fluorinated α-phase Al$_2$O$_3$(0001) with 15.3 F per square nanometre, ligand transfer F* + In(CH3)3 → CH3* + InF(CH3)2, which hands CH3 to a top Al atom (originally bonded to 3 O and 3 F), surface area of 1.37 nm² per cell by rev-vdW-DF2//r2SCAN+rVV10 (remark: r2SCAN+rVV10 missed its lab check on barriers) -> activation energy from the adsorbed state 1.37 eV, relative energy of the transition state, with the separated reactants as zero 1.01 eV, E$_a$,rev (from the adsorbed products) 0.76 eV, E$_a$,overall (largest rise from any state to a later one, incl. desorption) 1.89 eV
α-cristobalite SiO$_2$(101) surface with 4.9 single silanol groups/nm², reaction O-H* + SiH3(NEt2) → O-SiH3* + HNEt2 (first ligand exchange), in-plane supercell area of 1.63 nm² by RPBE//r2SCAN+rVV10 (remark: r2SCAN+rVV10 missed its lab check on barriers) -> activation energy from the adsorbed state 0.45 eV, energy of the activated complex with the isolated reactants taken as zero 0.46 eV, E$_a$,rev (from adsorbed products) 0.81 eV, overall ΔE‡ including the desorption step (greatest rise from any state to any that follows it) 0.46 eV
2×1-reconstructed Ge(001), otherwise H-terminated, reaction Si3H8(g) → Si3H7* + H* (dissociative adsorption) at the two atoms of one dimer (bare Ge and bare Ge), A = 2.56 nm² per surface cell by HSE06-D3(BJ)//r2SCAN+rVV10 with a ωB97M-V cluster correction (remark: r2SCAN+rVV10 missed its lab check on barriers) -> activation energy from the adsorbed state 0.62 eV, ΔE‡ measured from the infinitely separated reactants -0.15 eV, reverse activation energy 2.00 eV, overall energy barrier (largest rise from any state to a later one) 0.62 eV
amorphous phase of LaAlO$_3$, reaction La-O + CH3OH → La-OCH3 + H-O of one molecule with one La-O bond, at one representative 2.33 Å La–O bond, attacked La coordinated by 7 O, leaving O by 1 Al and 2 La at 98° and 131° to that bond by r2SCAN on r2SCAN+rVV10 geometries (remark: barely checked against measurements; a learned potential made the glass; other bonds change too; probably about 0.2 eV too low, to judge by coupled cluster on molecules; the search is unsure in glasses with a metal; the attacked bond doesn't fully break; a higher saddle may lie on the way) -> activation energy relative to the molecule's lowest-energy state next to the bond 0.94 eV